Simulation summary

crystal & symmetry & functional & result \\
\hline
KCeTe$_{4}$ (potassium cerium telluride) & #125 & r2SCAN+rVV10 & site moments (Ce) 0.98 μB \\
AgMn$_{2}$Cl$_{6}$ (silver manganese chloride) & #162 & r2SCAN+U & site moments (Ag) -0.20 μB; site moments (Mn) 4.35 μB \\
TlBaUBr$_{6}$ (thallium barium uranium bromide) & #163 & r2SCAN+U & site moments (U) 2.79 μB \\
NbWFe$_{4}$ intermetallic & #216 & r2SCAN meta-GGA & site moments (Nb) -0.08 μB; site moments (W) 0.20 μB; site moments (Fe) 2.53 μB \\
RbMnGaF$_{6}$ (rubidium manganese gallium fluoride) & #149 & r2SCAN+U & site moments (Mn) 4.28 μB \\
NaAmNb4O12 & I4/mmm, No. 139 & r2SCAN meta-GGA & site moments (Am) 5.68 μB \\
MnFe$_{3}$B$_{4}$ (manganese iron boride) & #25 & r2SCAN meta-GGA & site moments (Mn) 2.41 μB \\
CsNaWF$_{6}$ (cesium sodium tungsten fluoride) & #163 & r2SCAN+U & site moments (W) 0.95 μB; site moments (F) 0.03 μB \\
Cs3Na2NpCl9 & P-3m1 & r2SCAN+U & site moments (Np) 2.87 μB \\
In$_{2}$CrPuO$_{8}$ (indium chromium plutonium oxide) & #65 & r2SCAN+U & site moments (Cr) 1.73 μB; site moments (Pu) 2.35 μB \\
Ba$_{2}$GdCl$_{7}$ (barium gadolinium chloride) & #14 & r2SCAN+rVV10 & site moments (Gd) 6.96 μB \\
Ca$_{2}$Mg$_{3}$Rh intermetallic & #166 & r2SCAN meta-GGA & site moments (Ca) 0.08 μB; site moments (Rh) 0.56 μB \\
K$_{2}$Cu(SO$_{4}$)Cl$_{2}$ & #62 & r2SCAN meta-GGA & site moments (Cu) 0.62 μB \\
LiPdH2F8 & P-1 & r2SCAN+rVV10 & site moments (Pd) 0.35 μB \\
Ba$_{3}$PaRu$_{2}$O$_{9}$ (barium protactinium ruthenium oxide) & #164 & r2SCAN meta-GGA & site moments (Ru) 0.88 μB \\
C$_{12}$H$_{10}$Co$_{2}$O$_{11}$S$_{2}$ & #15 & r2SCAN+rVV10 & site moments (Co) 2.56 μB \\
SrGaTeO$_{6}$ & #163 & r2SCAN meta-GGA & site moments (O) 0.16 μB \\
BaNiRuAs$_{2}$ (barium nickel ruthenium arsenide) & #119 & r2SCAN meta-GGA & site moments (Ni) 0.24 μB; site moments (Ru) 0.18 μB \\
Rb2Pa(PO4)2 & P-3 & r2SCAN meta-GGA & site moments (Pa) 0.81 μB \\
C$_{14}$H$_{38}$N$_{8}$NiO$_{12}$ & #2 & r2SCAN+rVV10 & site moments (Ni) 1.61 μB \\
NiInGaF$_{6}$ (nickel indium gallium fluoride) & #149 & r2SCAN+U & site moments (Ni) 1.75 μB \\
MnNpBr$_{6}$ (manganese neptunium bromide) & #148 & r2SCAN+U & site moments (Mn) 4.56 μB; site moments (Np) 3.06 μB \\
Li4U3TiS8 & R-3m & r2SCAN meta-GGA & site moments (U) 2.35 μB; site moments (Ti) 1.30 μB \\
ScNi$_{9}$Al$_{2}$ intermetallic & #123 & r2SCAN meta-GGA & site moments (Sc) -0.08 μB; site moments (Al) -0.03 μB \\
Rb$_{3}$Ce$_{2}$CrS$_{6}$ (rubidium cerium chromium sulfide) & #12 & r2SCAN+rVV10 & site moments (Ce) 1.00 μB; site moments (Cr) 2.89 μB \\
Rb$_{2}$HgAcF$_{8}$ (rubidium mercury actinium fluoride) & #2 & r2SCAN meta-GGA & site moments (Hg) 0.32 μB \\
W2Co3Si & P63/mmc & r2SCAN meta-GGA & site moments (W) 0.06 μB; site moments (Co) 0.22 μB \\
NiCr$_{15}$O$_{24}$ (nickel chromium oxide) & #146 & r2SCAN+U & site moments (Ni) 1.55 μB \\
Tl2UI2Br4 & C2/m & r2SCAN+U & site moments (U) 1.94 μB \\
NaYPuBr$_{6}$ (sodium yttrium plutonium bromide) & #163 & r2SCAN+U & site moments (Y) 0.04 μB; site moments (Pu) 5.53 μB \\
C16H20CuN14 & P-1 & r2SCAN+rVV10 & site moments (Cu) 0.66 μB \\
Ba$_{2}$Ca$_{6}$Pt intermetallic & #225 & r2SCAN meta-GGA & site moments (Ba) 0.08 μB \\